[r2SCAN+rVV10] monoclinic S5SiTi2 [C2/m, monoclinic]: energy of formation = -1.3 eV per atom
[r2SCAN] tetragonal C2CoV2 [I4/mmm, tetragonal]: energy of formation = -0.4 eV per atom
[r2SCAN+rVV10] TiMnAuP [P4/nmm]: energy of formation = -0.8 eV per atom
[r2SCAN] hexagonal BeFe3Si2Ti3 [P-62m, hexagonal]: energy of formation = -0.5 eV per atom
[r2SCAN] cubic Co2IrSn [F-43m, cubic]: energy of formation = 0.1 eV per atom
[r2SCAN+rVV10] trigonal Rh2RuTe6 [P-31m, trigonal]: energy of formation = -0.4 eV per atom
[r2SCAN] monoclinic Al3NbO6 [C2/m, monoclinic]: energy of formation = -3.0 eV per atom
[r2SCAN+rVV10] orthorhombic CrFeTe5 [Cmcm, orthorhombic]: energy of formation = 0.1 eV per atom
[r2SCAN] monoclinic C18CuMg17N36 [C2/m, monoclinic]: energy of formation = -0.7 eV per atom
[r2SCAN] monoclinic O4Ru3 [C2/m, monoclinic]: energy of formation = -0.7 eV per atom
[r2SCAN] orthorhombic CoGe4Mn9 [I222, orthorhombic]: energy of formation = -0.2 eV per atom
[PBEsol] hexagonal CFeNb2 [P6_3/mmc, hexagonal]: energy of formation = -0.2 eV per atom
[r2SCAN] VCu3P2 [P21]: energy of formation = -0.3 eV per atom
[r2SCAN+U] hexagonal Cu5FeGa4O13Rh2 [P-6m2, hexagonal]: energy of formation = -1.4 eV per atom
[r2SCAN+U] YMnO2(BO3) [P3c1]: energy of formation = -2.8 eV per atom
[r2SCAN] rhombohedral NiPd8Sr3 [R3m, rhombohedral]: energy of formation = -0.5 eV per atom